## diamond cubic Si (Fd-3m, #227), S<sub>Si</sub>-O<sub>i</sub>, spin-polarized, total moment 0 μB at charge state +2 and 1 μB at charge state +1
HISS results
ΔQ in the one-dimensional configuration coordinate diagram (+2/+1): 2.78 amu^½ Å
max. atomic displacement, +2/+1: 0.30 Å

## monoclinic HfO<sub>2</sub>, S<sub>O</sub>-H<sub>i</sub>, 3-coordinate O site, mean O–Hf bond length 2.08 Å, spin-only moments 0 μB (charge +1) and 1 μB (charge 0)
DD-r2SCAN results
remark: one charge is never the lowest (negative U)
ΔQ in the one-dimensional configuration coordinate diagram (+1/0): 2.61 amu^½ Å
max. atomic displacement, +1/0: 0.20 Å

## β-Si<sub>3</sub>N<sub>4</sub>, C<sub>Si</sub>-C<sub>Si</sub>, spin-polarized, total moment 0 μB at charge state -2 and 1 μB at charge state -3, not the lowest-energy structure but a metastable one at charge state -2
DFT (r2SCAN) results
remark: it has rearranged away from the named sites; one charge is never the lowest (negative U)
ΔQ in the one-dimensional configuration coordinate diagram (-2/-3): 3.79 amu^½ Å
max. atomic displacement, -2/-3: 0.81 Å

## rutile GeO<sub>2</sub> (P4<sub>2</sub>/mnm, #136), Fe<sub>Ge</sub>, spin-polarized, total moment 4 μB at charge state 0 and 5 μB at charge state -1, not the lowest-energy structure but a metastable one at charge state 0
HISS results
ΔQ in the one-dimensional configuration coordinate diagram (0/-1): 1.30 amu^½ Å
max. atomic displacement, 0/-1: 0.11 Å

## alpha-GaN, Fe<sub>Ga</sub>-H<sub>i</sub>, spin-polarized, total moment 5 μB at charge state +1 and 4 μB at charge state 0, not the lowest-energy structure but a metastable one at charge state +1
HISS results
ΔQ in the one-dimensional configuration coordinate diagram (+1/0): 4.25 amu^½ Å
max. atomic displacement, +1/0: 1.04 Å

## alpha-Al2O3 (R-3c), Mn on Al's site, net spin 3 μB at charge +1 and 4 μB at charge 0
HISS results
ΔQ in the one-dimensional configuration coordinate diagram (+1/0): 1.49 amu^½ Å
max. atomic displacement, +1/0: 0.19 Å

## rutile TiO<sub>2</sub>, Ir<sub>Ti</sub>, spin-polarized, total moment 0 μB at charge state -1 and 1 μB at charge state -2
hybrid DFT (HSE06) results
remark: depends on the cell's size
ΔQ in the one-dimensional configuration coordinate diagram (-1/-2): 3.02 amu^½ Å
max. atomic displacement, -1/-2: 0.13 Å

## alpha-quartz SiO<sub>2</sub> (P3<sub>2</sub>21, #154), P<sub>Si</sub>-Vac<sub>Si</sub>, spin-polarized, total moment 0 μB at charge state -1 and 1 μB at charge state -2
hybrid DFT (HSE06) results
remark: one charge is never the lowest (negative U)
ΔQ in the one-dimensional configuration coordinate diagram (-1/-2): 8.17 amu^½ Å
max. atomic displacement, -1/-2: 0.90 Å

## A-La<sub>2</sub>O<sub>3</sub>, Bi<sub>La</sub>, spin-polarized, total moment 1 μB at charge state +1 and 0 μB at charge state 0
DFT (r2SCAN) results
remark: one charge is never the lowest (negative U)
ΔQ in the one-dimensional configuration coordinate diagram (+1/0): 1.71 amu^½ Å
max. atomic displacement, +1/0: 0.14 Å

## 4H-SiC (P63mc), vanadium (V, which isn't a vacancy) on Si's site next to a vacancy of Si, on the hexagonal site of Si and the quasi-cubic site of Si, net spin 0 μB at charge +1 and 1 μB at charge 0, in a metastable form at charge +1
HISS results
remark: the same atoms are lower as another defect; the spin is unsure; may be a broken-symmetry spin state
ΔQ in the one-dimensional configuration coordinate diagram (+1/0): 0.78 amu^½ Å
max. atomic displacement, +1/0: 0.12 Å

## rhombohedral perovskite AlLaO<sub>3</sub>, Cu<sub>Al</sub>, spin-polarized, total moment 2 μB at charge state 0 and 1 μB at charge state -1
DFT (r2SCAN) results
ΔQ in the one-dimensional configuration coordinate diagram (0/-1): 2.10 amu^½ Å
max. atomic displacement, 0/-1: 0.11 Å

## beta-Ga<sub>2</sub>O<sub>3</sub>, Li<sub>Ga</sub>-H<sub>i</sub>, 4-coordinate Ga site, mean Ga–O bond length 1.84 Å, spin-only moments 1 μB (charge 0) and 0 μB (charge -1)
hybrid DFT (HSE06) results
ΔQ in the one-dimensional configuration coordinate diagram (0/-1): 2.32 amu^½ Å
max. atomic displacement, 0/-1: 0.23 Å

## monoclinic ZrO<sub>2</sub>, Pb<sub>Zr</sub>, spin-polarized, total moment 1 μB at charge state +1 and 0 μB at charge state 0
HISS results
ΔQ in the one-dimensional configuration coordinate diagram (+1/0): 2.85 amu^½ Å
max. atomic displacement, +1/0: 0.16 Å

## ZnGaInO<sub>4</sub> (P2/m, #10), W<sub>In</sub>-Vac<sub>Zn</sub>, cation-ordered structure, In site coordinated by 6 O, average distance 2.19 Å, total magnetic moment 0 μB for q = +1 and 1 μB for q = 0
DD-r2SCAN results
ΔQ in the one-dimensional configuration coordinate diagram (+1/0): 2.43 amu^½ Å
max. atomic displacement, +1/0: 0.23 Å

## an O vacancy near the interface of amorphous SiO2 on β-Ga2O3(-201), 3.1 Å into the amorphous SiO2 from interface 2, at a site bonded to 2 Si
hybrid DFT (HSE06) results
remark: one site in one model; a metastable level; not converged with the cell's size; this method missed its lab check; includes rebonding
ΔQ = (Σ m<sub>i</sub> ΔR_i²)^½ between charge states +1 and 0: 17.2 amu^½ Å

## diamond-cubic Ge (Fd-3m, #227), Bi<sub>Ge</sub>-C<sub>Ge</sub>, spin-polarized, total moment 1 μB at charge state 0 and 0 μB at charge state -1
hybrid DFT (HSE06) results
ΔQ in the one-dimensional configuration coordinate diagram (0/-1): 2.01 amu^½ Å
max. atomic displacement, 0/-1: 0.28 Å